First-principles data

| Crystal | Symmetry | Case | Functional | Result |
|---|---|---|---|---|
| Ti<sub>5</sub>Te<sub>4</sub> | I4/m | - | r2SCAN, harmonic | ω<sub>max</sub>(Γ) (r2SCAN, no LO-TO splitting) 275 cm⁻¹; largest imaginary phonon frequency (r2SCAN, given as negative, 0 if none) -13 cm⁻¹; frequency of the lowest-lying optic mode at the Brillouin-zone centre (r²SCAN, imaginary taken as negative) 75 cm⁻¹; highest frequency in the r²SCAN phonon dispersion 276 cm⁻¹; lowest phonon frequency at cell-doubling wave vectors from r2SCAN (negative values denote imaginary modes) -13 cm⁻¹ |
| Ba<sub>4</sub>OF<sub>6</sub> | P4<sub>2</sub>/nmc | - | r²SCAN | shear modulus μ 21 GPa; Young's modulus 55 GPa |
| LiOsF6 | R-3 | - | r²SCAN | enthalpy of formation -2.4 eV/atom |
| BaSnF6 | R-3 | element: F, hole: whole | r2SCAN, with a whole hole | energy of the first inflection in the fluorine K-edge XANES in the full core-hole (FCH) approximation 686.0 eV; full-core-hole first-peak position in F 1s XAS 686.4 eV; F K-edge XANES first-peak cross section (full core hole) 0.432 Mb; position of the most intense feature in the fluorine K-edge spectrum calculated with a full 1s hole 690.0 eV |